Calculated properties

At the DFT-r2SCAN level, Au4AgSc (C2/m, #12) shows a field gradient's asymmetry (Ag) of 0.81.
According to DFT-r2SCAN, Al14Fe3Y2 (P6_3/mmc, #194) has a Curie Weiss temperature of 13 K.
According to DFT-r2SCAN, Au-197 Mossbauer data on Ga6AuSr (P4/mmm, #123) has a quadrupole splitting (Au) of 0.89 mm/s, a field gradient Vzz (Au) of 8.41 ×10²¹ V/m² and a field gradient's asymmetry (Au) of 0.00.
According to DFT-r2SCAN, Pd4MgSr2Sb3 (P-4m2, #115) has a bulk over shear modulus of 3.90.
According to DFT-r2SCAN, Cr3Mo on amorphous SiO2 (remark: a learned potential made the glass) has a unrelaxed work of separation of 1.409 J/m².
According to DFT-r2SCAN, ordered Ta0.5Nb0.5Pt (Cmmm, #65) has a field gradient Vzz (Pt) of -16.2 ×10²¹ V/m² and a field gradient's asymmetry (Pt) of 0.01.
According to GW (G0W0 from r2SCAN), NbCu3TeSe3 (R3m, #160) has a calculated least direct gap of 2.52 eV, a calculated band gap with spin-orbit coupling of 1.98 eV and a calculated least direct gap with spin-orbit coupling of 2.51 eV.
According to r2SCAN+rVV10, C7H5N (Pc) has a mean Bader charge (H) of 0.10 e.
According to r2SCAN+SOC, CrCsP2S7 (C2, #5) has an orbital moments (spins along [1 0 0.44], Cr) of -0.018 μB and an orbital moments (spins along b, Cr) of -0.017 μB.
At the r2SCAN+SOC level, Fe5Ge2 (C2/m) shows a magnetic anisotropy constant of 0.022 MJ/m³ and a magnetic anisotropy energy of 0.0024 meV per magnetic atom.
According to DFT-r2SCAN, Ti4VFe5 (P4/mmm) has a log moment slope with log volume of 3.46 and a hydrostatic bulk modulus of 100 GPa.
According to r2SCAN+SOC, conduction-band electrons in CaGa2S4 (calcium gallium sulfide) (Cccm, #66) has a Seebeck coefficient at 300 K (doping 1e+21 per cm³) of -37 μV/K.
At the DFT-r2SCAN level, Hf2AuIn (P4/mmm) shows a quadrupole coupling size (Au) of 297 MHz and a highest NQR line (Au) of 149 MHz.
According to DFT-r2SCAN, Al3PtZr2 (R-3m, #166) has a states at Fermi level with spin-orbit coupling of 0.31 per eV per atom.
At the r2SCAN+rVV10 level, AuBiF8 (P2_1/m, #11) shows a quadrupole coupling size (Au) of 55.4 MHz and a highest NQR line (Au) of 29.6 MHz.
According to DFT-r2SCAN, Cu3ZnF8 (P1) has an electron mass (at 2° from the normal to the bc plane) of 12 m_e and an electron mass (at 8° from the normal to the ab plane) of 26 m_e.
According to r2SCAN+SOC, GaAu6Mn2 (P4_2/mnm, #136) has a magnetic anisotropy constant of -0.091 MJ/m³ and a magnetic anisotropy energy of -0.043 meV per magnetic atom.
At the DFT-r2SCAN level, ordered Ga0.5Al0.5PO4 (C2, #5) (at 300 K) shows a lattice thermal conductivity within one 100 nm grain (a) of 3.4 W/(m K), a lattice thermal conductivity within one 100 nm grain (b) of 3.5 W/(m K) and a lattice thermal conductivity within one 100 nm grain (c) of 4.9 W/(m K).
At the r2SCAN+rVV10 level, Bi2Y2La (P4/mbm, #127) shows a field gradient Vzz (Bi) of -13.7 ×10²¹ V/m², a field gradient's asymmetry (Bi) of 0.66, a quadrupole coupling size (Bi) of 139 MHz and a highest NQR line (Bi) of 22.4 MHz.
According to DFT-HSE06, the Zr_{Ga}–V_{O} complex in monoclinic gallia (remark: Zr_Ga–v_O(+2) is lower with its parts further apart) has a metastable transition level above valence band (+2/+1) of 1.86 eV and a metastable transition level below conduction band (+2/+1) of 2.34 eV.
According to r2SCAN with HSE06's shift, a-Ge-Se-In (37 at.% Se and 14 at.% In, balance Ge) (remark: a learned potential made the glass; this method failed a lab check: Tauc gap, between like materials) has a calculated Tauc gap of 0.474 eV.
According to DFT-r2SCAN, HgSr2F6 (Immm, #71) has a quadrupole coupling size (Hg) of 10.4 MHz and a highest NQR line (Hg) of 5.86 MHz.
According to r2SCAN+U, Mg2FeIrO6 (R3) has a rms displacement along one axis at 298 K (Mg) of 0.072 Å, a rms displacement along one axis at 298 K (Fe) of 0.065 Å, a rms displacement along one axis at 298 K (Ir) of 0.051 Å and a rms displacement along one axis at 298 K (O) of 0.072 Å.
At the r2SCAN+SOC level, V2GdRb3O8 (P-3m1, #164) shows an orbital moments (spins along c, Gd) of 0.016 μB and an orbital moments (spins along a, Gd) of 0.016 μB.